First-principles data

compound; system; method; remark; result
pseudomorphic Al0.25Ga0.75N on GaN(0001); "N atom (bonded to 4 Ga at 1.94 to 1.98 Å; 5.1 Å from the defect's centre; 1.6 Å into the GaN from the interface at the Ga face (0001) of GaN) at an N vacancy (charge +1; 3.5 Å into the Al0.25Ga0.75N from the interface at the Ga face (0001) of GaN) in a stack"; HSE06 ΔSCF; "atoms' shifts narrowly missed their lab check; one small model of the interface; the alloy is an ordered stand-in"; ΔE_B(N 1s) with respect to the mean E_B inside the GaN without the defect 0.38 eV
aqueous cleavage of the Si-N bond of Si(OSiH3)(NH2)2-NHSiH3 (a cluster model of silicon oxynitride) by HO2⁻ (keeping its O-O bond); associative pathway, 3 additional explicit waters, etchant concentration 1 mol/L; r²SCAN-D4/SMD//B3LYP-D4; this method missed its lab check; "G(reactant complex) − G(separated reactants) at 25 °C 6.7 kJ mol⁻¹; free energy of the Si–O bond-forming transition state TS1 relative to the isolated reactants at 25 °C 31.6 kJ mol⁻¹; ΔG(INT1, adduct) at 25 °C relative to separated reactants 5.5 kJ mol⁻¹; relative free energy at 25 °C of the adduct formed as the second intermediate, with the sum of the isolated reactants set to zero 32.1 kJ mol⁻¹; free energy of the third transition state (Si-N bond breaking) with respect to the isolated reactants at 25 °C 37.4 kJ mol⁻¹; free energy of the product complex with respect to the isolated reactants at 25 °C -12.0 kJ mol⁻¹"
w-InN; Ta(In), q = +2, w/o free-carrier scattering, directional avg.; PBEsol (partly with r²SCAN force constants) + T-matrix and Boltzmann transport; "the same calculation in r2SCAN missed its lab check on dopants that give free carriers; the defect's scattering is probably a little low; from a small supercell, whose images affect the defect strongly; the host's gap nearly or wholly closes in this functional"; "critical defect concentration for a 10% drop in κ_L at 300 K 1.2e+19 cm⁻³; critical defect concentration for a 50% drop in κ_L at 300 K 1.7e+20 cm⁻³"
C on O's site near the interface of amorphous Al2O3 on β-Ga2O3(-201); β-Ga2O3, d = 0.8 Å from interface 1; TASK; "one site in one model; includes a wider rearrangement of the stack; the same calculation in HSE06 missed its lab check"; thermodynamic transition level ε(+4/0) relative to the β-Ga2O3 VBM 2.12 eV
otherwise H-passivated Si(110) surface; reaction SiHCl3(g) → SiHCl2* + Cl* (dissociative adsorption) at two top atoms that face each other across a trough (bare Si and bare Si), slab model with a 1.25 nm² lateral cell; r²SCAN+rVV10; -; "transition-state interatomic distance of the Si–Si bond made in the reaction 3.36 angstrom; d(Cl–Si) at the TS (bond formed) 2.47 angstrom; R(Si-Cl) in the transition-state geometry, bond broken 2.15 angstrom; lower bound on ν_imag at the transition state 53 cm⁻¹"
CrF3(01-12) slab at its fivefold-coordinated site; reaction Cr* + 3 F* + 2 CH4(g) → Cr vacancy + CrF(CH3)2(g) + 2 HF(g) at a top Cr atom (originally bonded to 5 F), periodic surface cell, 1.27 nm² in area; rev-vdW-DF2//r²SCAN+rVV10; "r2SCAN+rVV10 missed its lab check on which materials etch; includes a rearrangement of the surface; its electronic state is in doubt"; ΔE_overall per atom removed 7.96 eV
C-doped m-Hf0.5Zr0.5O2 (P21/c), 3.12% of anion sites substituted, with 3.12% compensating O vacancies; fully relaxed, single Hf16Zr16C2O60 SQS; r2SCAN meta-GGA; not checked against measurements; direction-averaged optical permittivity 4.93
bare α-quartz SiO2(0001), closed by siloxane bridges; "Si atom (in C3H9Si; bonded to 3 C, and to O of the surface) of the adsorbed product of the step SiMe3(NMe2) → SiMe3* + NMe2*, coverage 0.70 per nm²"; HSE06 ΔSCF on r²SCAN+rVV10 geometries; "its lab check passed, but had no case like this; the product may have lower forms"; "Si 2p3/2 binding energy (referenced to the vacuum level of the adsorbate-free surface, calibrated to one measured line) 106.49 eV; Si 2p3/2 core-level shift with respect to the substrate line -2.54 eV"
amorphous Ga-Zn oxide (Ga:Zn = 1:5); "O atom (bonded to 2 Ga and 2 Zn; 2.59 Å from the defect) at interstitial H (charge -1; as H on metal; nearest metals Zn at 1.6 Å, Ga at 1.7 Å, Ga at 3.1 Å, Zn at 3.2 Å and Zn at 3.4 Å)"; LAK on r²SCAN geometries; "such values missed their lab check; a learned potential made the glass; usually not the lowest form at this charge"; ¹⁷O QCC (C_Q) 2.80 MHz
silicon-rich amorphous SiN:H containing 13 at.% hydrogen (modeled as Si52N56H16); reaction Si-H + H2 → Si-H + H2 of one molecule with one Si-H bond, single representative site, d(Si–H) = 1.48 Å, attacked Si coordination: 1 H + 3 N, leaving H coordination: 1 Si; transition-state theory on r²SCAN+rVV10; "not checked against measurements; the glass is a bond-switching model; other bonds change too; no tunnelling or back reaction"; base-10 logarithm of the ZPE-inclusive rate prefactor in s⁻¹ at 900 °C 11.4
transition state of the gas-phase oxidative addition Rh(EtCp)(CO) + HF → RhH(EtCp)F(CO); on the singlet surface; ωB97X-D3(BJ); -; "modulus of the imaginary frequency ω‡ 1113 cm⁻¹; total Hirshfeld charge of the reactant 1 fragment 0.25 e"
perovskite SrZrO3:Sc,Ta (1 Sc_Zr + 1 Ta_Zr per 8 f.u.); lowest-energy arrangement found, stress-free, space group P-1, pseudocubic axes with a ≤ b ≤ c, single domain at 0 K, clamped strain; r²SCAN+rVV10 with PBEsol's Born charges and ε∞; this method missed its lab check; "average static dielectric constant 35.8; static dielectric constant along a 35.0; static ε_r along b 36.6; static dielectric constant along c 35.8"